formula	symmetry	functional	result
orthorhombic aluminum phosphide (AlP)	Pbca	a fit to the RPA's screening (on r2SCAN's bands)	inverse screening length 1.19 Å⁻¹
rhombohedral SnBi intermetallic	R3m	r2SCAN+rVV10	incompressibility 31 GPa